amorphous Na₂Si₂O₅ with one added K atom, q = +1 e, Fermi level in mid-gap, arithmetic mean over the global-minimum sites of the cells / DD-PBE0 on r²SCAN geometries (remark: not checked against measurements; a learned potential made the glass) / dissolution energy with respect to a free K atom -2.99 eV
gaseous InMeEt⁻, anion of: ethyl(methyl)indium / ωB97M-V//ωB97X-D3(BJ) / spin multiplicity of the ground state 1
gas-phase dissociative electron attachment e⁻ + AlCl2(NMe3) → AlCl2⁻ + NMe3 / PBE0-D3(BJ)//ωB97X-D3(BJ) (remark: not checked against measurements) / thermochemical threshold at 0 K -0.81 eV
gas-phase WO₂(NH₂) fragmenting into WO(NH₂) and atomic oxygen / B2GP-PLYP-D3(BJ)//ωB97X-D3(BJ) (remark: not checked against measurements) / D_0 7.67 eV